DFT results

P-3m1 SnS₂(0001)/R-3 ScCl₃(0001)
functional: r²SCAN+rVV10
work of separation: 0.220 J/m²
shortest distance across: 3.69 Å
interface dipole: 0.0597 eV

Fd-3m LaRu₂(100)/Fm-3m LiCl(100) stack
functional: r²SCAN+rVV10 with HSE06 band edges
remark: this method failed a lab check: a barrier's change between two metals on one substrate
electron barrier: 3.25 eV
hole barrier: 4.64 eV

C2/m TaSb₂(001)/R-3c Al₂O₃(01-12)
functional: r²SCAN+rVV10
remark: this method failed a lab check: work of separation
work of separation: 1.25 J/m²

R-3c AlF₃(10-14) covered by P3₂21 SiO₂(01-11)
functional: r²SCAN+rVV10 with HSE06 band edges
valence offset (film less substrate): 3.12 eV
conduction offset (film less substrate): 0.241 eV

Fm-3m Au(111)/P-3m1 CaO₂H₂(0001)
functional: r²SCAN+rVV10
remark: this method failed a lab check: work of separation
work of separation: 0.428 J/m²

Fm-3m Ag(110)/P6₃/mmc PdTe(10-10)
functional: r²SCAN+rVV10
work of separation: 1.60 J/m²
shortest distance across: 2.85 Å
contact potential: -0.718 eV

I4/mcm Mo₅Ge₃(101)/R-3 ZnSnF₆(01-12)
functional: r²SCAN+rVV10
shortest distance across: 2.03 Å
interface dipole: -1.71 eV

Fm-3m Pt(100) on P-62m TaN(11-20)
functional: r²SCAN+rVV10
shortest distance across: 2.00 Å